Computed values

formula & symmetry & case & method & remark & result \\
\hline
In3NiLa & I-4m2 & - & HSE06 & - & formation energy per atom -0.34 eV/atom \\
Ag2MgBaSi & I-4m2 & with the lattice vectors of BaMgAg2Al & HSE06 & without LO-TO splitting & ω_max(Γ) 202 cm^-1 \\